| Crystal | Symmetry | System | Functional | Remark | Isotropic ²⁹Si hyperfine coupling a [MHz] | Axial ²⁹Si hyperfine coupling b (A∥ = a + 2b) [MHz] |
|---|---|---|---|---|---|---|
| low quartz (silicon(IV) oxide) | - | Ge–O defect pair (Ge_Si–O_i), charge +1, spin 1/2, about C1 symmetry, nucleus: Si with 4 O at 1.61 to 1.64 Å, 3.22 Å from the atom with the most spin | r2SCAN on HSE06 geometries | the isotropic part lacks core polarization | -0.41 | -0.37 |
| 4H-carborundum | - | P–vacancy defect pair (P_C–V_C), 4H polytype, charge 0, spin 1/2, on the hexagonal site of C and the quasi-cubic site of C, about Cs symmetry, nucleus: Si with 3 C at 1.90 to 1.92 Å, with the most spin, mean of 2 alike | PBEsol on HSE06 geometries | this charge is never the stable one; the isotropic part lacks core polarization | -227 | -25.0 |
| diamond cubic Si | Fd-3m | Mn on Si's site, charge 0, spin 3/2, about C3v symmetry, nucleus: Si with 4 Si at 2.33 to 2.36 Å, 3.85 Å from the atom with the most spin, mean of 3 alike | r2SCAN on HSE06 geometries | may be spin-contaminated; the isotropic part lacks core polarization | -3.24 | -0.28 |
| zinc-blende Si0.5Ge0.5 | F-43m | B in an interstitial position, an ordered alloy, charge 0, spin 1/2, about Cs symmetry, nucleus: Si with 1 B at 1.95 Å and 3 Ge at 2.38 to 2.45 Å, 3.31 Å from the atom with the most spin | DD-PBE0 on HSE06 geometries | this charge is never the stable one; the isotropic part lacks core polarization | -71.1 | -1.91 |